Simulation summary

Q: What does OFR2 give for CoIr (#141)?
A: The theoretical bandgap is 0.0 eV.

Q: What does PBEsol give for Ti5Co2 (C2/c) (-2% uniaxial strain along [010])?
A: The theoretical bandgap is 0.0 eV.

Q: What does HSE06 give for La₂NaTe₄Tl (#10)?
A: The theoretical bandgap is 1.6 eV.

Q: What does LDA give for nickel diselenide (#194)?
A: The theoretical bandgap is 0.0 eV.